DFT results

Calculations on defect complex of an oxygen vacancy and an added nitrogen atom near the a-SiO₂/a-InGaZnO₄ heterointerface (d_int = 1.2 Å (in a-InGaZnO₄, from interface #2)) with HISS (remark: one site in one model; includes a wider rearrangement of the stack; not checked against measurements) yield a binding energy Eb referenced to an isolated N atom, positive for a bound state, with the defect charge unchanged at +1 of 2.94 eV.